Calculated properties

* La-doped polar orthorhombic ZrO2 (Pca2₁) with La on 6.25% of cation sites and charge-compensating vacancies on 1.56% of O sites, (001) film, +1% biaxial strain, Zr30La2O63 SQS cell, homogeneous polarization switching via Pbcm with O crossing the cation planes: r2SCAN+rVV10 (remark: this method missed its lab check; real films switch at far lower fields) homogeneous-switching coercive field from the path's steepest slope, forward 14.1 MV/cm, intrinsic E_c from the steepest slope of the path (backward) 13.7 MV/cm
* the reaction RhCl(CO)2* + B* → Rh(CO)2* + BCl* on Rh(111): harmonic transition-state theory on rev-vdW-DF2 (remark: this method missed its lab check on barriers; a ligand is bound by another atom than usual) log10 of the reverse rate constant in s⁻¹ at 300 °C, per site at unit coverages 4.9
* α-quartz SiO2, pair made of an aluminum atom occupying a silicon lattice site and a vacancy on the oxygen sublattice (Al_{Si}–V_{O}), total magnetic moment 0 μB for q = +1 and 1 μB for q = 0, metastable configuration at q = 0: DFT (r2SCAN) (remark: one charge is never the lowest (negative U); such energies were too low in their lab check) vertical photoionisation energy for electron release from charge state 0 3.55 eV, vertical emission energy for radiative hole capture at charge state 0 3.06 eV
* amorphous In-Ga-Zn oxide (In:Ga:Zn = 3:1:1), O atom (bonded to 2 In and 1 Ga at 1.91 to 2.15 Å), defect-free, quenched sample 5: HSE06 on r2SCAN geometries (remark: such values missed their lab check; a learned potential made the glass) ¹⁷O quadrupolar coupling constant C_Q 5.77 MHz
* dissociation of adsorbed Al(CH3)3 into adsorbed Al(CH3)2 and CH3 on Al-terminated RuAl(100) with 13.0 preadsorbed F atoms per nm², surface cell area 1.07 nm²: optB88-vdW//rev-vdW-DF2 (remark: this method puts whole depositions too far uphill; the surface itself rearranges; the layer rearranges into a higher form than its reference, and a lower one may exist) reaction energy at infinite separation of the adsorbed species -0.92 eV
* aqueous-phase reaction of OH⁻ with Si(OH)3-Si(SiH3)3 (Si cluster model) that breaks the Si-Si bond, 3 additional explicit water molecules, 1 M etchant, associative mechanism: r2SCAN-D4/SMD//B3LYP-D4 (remark: this method missed its lab check; the change with temperature is unreliable) lg(k/s⁻¹) per bond from Eyring theory at 80 °C and c(etchant) = 1 mol/L 4.2
* Hf (P63/mmc), chromium diffusing by the vacancy mechanism, on the Hf sublattice, in a pair with one Hf vacancy: DFT (r2SCAN) transition-state chromium magnetic moment 3.75 μB, relaxation volume ΔV_rel at the transition state -11.3 Å3, shortest Cr-Hf interatomic distance at the saddle point 2.64 Å
* cyclo[CH2CH2CH2CH2CH2](ads) → cyclo[CH2CH2CH2CH2CH](ads) + H(ads) on Al/Cu-terminated CuAl(001) (η2 phase, axes b < c < a): optB88-vdW//rev-vdW-DF2 (remark: not checked against measurements) reaction energy at infinite separation of the adsorbed species -0.18 eV
* amorphous GaZnO_x (Ga/Zn = 5/1), Ga atom (bonded to 4 O at 1.82 to 1.92 Å), defect-free, melt-quenched sample 5: HSE06 on r2SCAN geometries (remark: such values missed their lab check; a learned potential made the glass) C_Q(⁷¹Ga) 19.7 MHz
* amorphous InGaO_x (In/Ga = 1/2), O atom (neighbours Ga at 1.84 Å (which has 4 O), In at 2.03 Å (4 O), In at 2.23 Å (4 O); 3.54 Å from the defect) at an O vacancy (charge 0; the missing O was bonded to 1 In and 2 Ga; nearest metals In at 1.6 Å, Ga at 1.7 Å, Ga at 2.4 Å, Ga at 3.2 Å and Ga at 3.7 Å), broadening of 1 eV, energy axis shifted so the ZnO peak matches experiment: LAK with a full core hole on r2SCAN geometries (remark: such values missed their lab check; a learned potential made the glass) rising-edge energy at 0.25 Mb in the O K-edge absorption spectrum 530.95 eV, E_centroid (O K-edge XAS, 528–548 eV) 538.26 eV, location of the 1st of 4 maxima in the O K-edge absorption cross-section 533.7 eV, energy of the 2nd of 4 peaks in the O K-edge XANES 536.6 eV, O K-edge absorption peak energy (3rd of 4 peaks) 537.9 eV, energy position of peak 4 of 4 in the O K-edge X-ray absorption near-edge structure 540.0 eV
* the reaction AlH(EtCp)* → AlH* + (EtCp)* on Al-terminated NiAl(100): optB88-vdW//rev-vdW-DF2 (remark: this method puts whole depositions too far uphill; an adsorbate's ring lies on the surface, and has nearly left its metal) reaction energy at infinite separation of the adsorbed species -0.77 eV
* Mg_4 cluster on H-terminated 4H-SiC(0001) (one H per top-layer Si atom), adsorbed without reacting with the surface: r2SCAN+rVV10 (remark: this method missed its lab check; a larger cell may hold a lower, longer shape; the flat form may be barely stable, or a saddle) energy difference between heaped or upright and flat-lying structures (former minus latter) -0.54 eV
* As substituting for Al near the interface of Al2O3 with the cation-terminated In0.5Ga0.5As(001) surface, 5.8 Å into the amorphous Al2O3 from interface 1, the upper cation-terminated (001) face of In0.5Ga0.5As against Al2O3, at a site bonded to 5 O: DFT (r2SCAN) (remark: one site in one model; shallow levels aren't counted; includes a wider rearrangement of the stack) stable charge state across the In0.5Ga0.5As band gap 0.00 e
* amorphous InGaZnO_x (In/Ga/Zn molar ratio 2/3/1), In atom (bonded to 5 O; 3.21 Å from the defect) at interstitial H (charge -1; as a hydroxyl; nearest metals Ga at 2.3 Å, Ga at 2.3 Å, Ga at 2.7 Å, In at 2.8 Å and In at 2.9 Å): HSE06 on r2SCAN geometries (remark: such values missed their lab check, which had only other elements; a learned potential made the glass; metals trap two of the electrons, and in HSE06 such forms are almost never as stable as charge +1) ¹¹⁵In C_Q 263 MHz
* the transition state of the gas-phase ligand exchange Rh(CH3)F5 + Al(CH3)3 → Rh(CH3)2F4 + Al(CH3)2F, quartet path, step 2 of 2: ωB97X-D3(BJ) Al-F internuclear distance for the bond formed in going from reactants to products 1.72 Å, Mayer bond order for the aluminum–fluorine bond established in the course of the reaction 0.82
* monoclinic HfO2(001) slab supported on non-crystalline SiO2, Si atom (bonded to 3 O at 1.67 to 1.74 Å and 1 Hf at 2.82 Å; 1.3 Å from the defect's centre; 0.7 Å into the amorphous SiO2 from the interface) at an O vacancy (charge 0; 0.6 Å into the amorphous SiO2 from the interface) in a stack: r2SCAN ΔSCF on HSE06 geometries (remark: atoms' shifts narrowly missed their lab check; one small model of the interface; the frozen core made Si's shifts 12% too large in test molecules) Si 2p binding energy shift relative to the average inside the defect-free amorphous SiO2 -2.31 eV
* amorphous HfO2 with one added Sn atom, charge state +3, E_F at midgap, averaged over the lowest-energy site of each cell: DD-PBE0 on r2SCAN geometries (remark: not checked against measurements; a learned potential made the glass; the glass settled further in some cells) solution energy (atomic Sn reference) -1.19 eV
* the reaction HCOOH* → CHOH* + O* on Mo(110) precovered with 4.5 N(CH3)2 per nm², 1.12 nm² cell: harmonic transition-state theory on RPBE//rev-vdW-DF2 (remark: the layer rearranges into a higher form than its reference, and a lower one may exist; the reactant is unbound in this method, so this means little) log10 of the forward rate constant in s⁻¹ at 200 °C 9.5, log10 of the forward rate constant in s⁻¹ at 300 °C 10.1, log10 of the forward rate constant in s⁻¹ at 400 °C 10.6
* OsAl (Pm-3m), unsupported (100) film with a thickness of 1.95 nm, made, 13 atomic layers, Al-terminated on both sides, T = 300 K, transport along [011]: RPBE on rescaled r2SCAN geometries (remark: not checked against measurements) ballistic conductance per width G/W at -0.2 eV relative to the Fermi level 28.7 G₀/nm, ballistic conductance per width G/W at -0.1 eV relative to the Fermi level 28.1 G₀/nm, ballistic conductance per width G/W at +0.1 eV relative to the Fermi level 24.4 G₀/nm, ballistic conductance per width G/W at +0.2 eV relative to the Fermi level 21.3 G₀/nm
* clean Cu(111) surface, surface Cu atom (bonded to 9 Cu, and to Al of the adsorbate; level with the adsorbate-free surface's top heavy atom; one of 3 alike) beside intact adsorbed Al2Cl6, at a coverage of 1.14/nm²: r2SCAN on r2SCAN+rVV10 geometries (remark: partly dissociated, with a bond stretched by over 18%; at best metastable, as a reacted form is lower) ground-state Bader charge of Cu -0.12 e, net Bader charge of the core-ionized copper atom, core-hole charge included 0.39 e, highest minus lowest initial-state Cu 2p3/2 core-level shift (CLS) among like atoms 0.13 eV
* Si-Si bond oxidation of Si(OH)3-Si(SiH3)2GeH3 (SiGe cluster model) by peracetic acid in aqueous solution, 3 extra explicit H2O, [etchant] = 1 M, multistep oxidation pathway: LC-ωPBE-D3(BJ)/SMD//B3LYP-D4 (remark: this method missed its lab check; in ωB97M-V/SMD it lies below a neighboring minimum, so is no barrier from that side) ΔG‡(TS2, H transfer) measured from the separated reactants at 25 °C 52.4 kJ mol⁻¹
* HfSi2 (Cmcm), cleavage on the (110) plane, C49 structure, axes c < a < b, cut between atomic planes 0.70 Å apart, with Si outermost on both sides: DFT (r2SCAN) (remark: r2SCAN probably overstates the clean faces' magnetism) decohesion stress at 0.15 Å opening without atomic relaxation 13.6 GPa, decohesion stress at 0.3 Å opening without atomic relaxation 21.7 GPa, decohesion stress at 0.45 Å opening without atomic relaxation 25.5 GPa, decohesion stress at 0.6 Å opening without atomic relaxation 26.3 GPa, decohesion stress at 0.8 Å opening without atomic relaxation 24.7 GPa, decohesion stress at 1.05 Å opening without atomic relaxation 21.3 GPa
* N at the coincidence interface of Cu(111) with Mo(110), one solute atom per 1.11 nm², matched at 10:8 surface cells, rotated by 5.3°, Mo strained by 0.3% and -1.7%: DFT (r2SCAN) (remark: not checked against measurements; an idealized interface, with no sites tried inside the Mo; the conductor would break within itself first) free-surface segregation energy from an interstitial site in bulk Cu (negative if bound) (solute on the Mo fracture surface) -3.80 eV
* near-interfacial P_Si defect with H incorporated in Al2O3-on-Si(001), 3.2 Å beneath the top (001) surface of Si in contact with Al2O3, interface 1: hybrid DFT (HSE06) (remark: one site in one model; a metastable level; the passivant doesn't stay bonded at the defect; this method missed its lab check) (+2/+1) charge transition level above the Si VBM 0.16 eV, (+1/0) charge transition level above the Si VBM 0.02 eV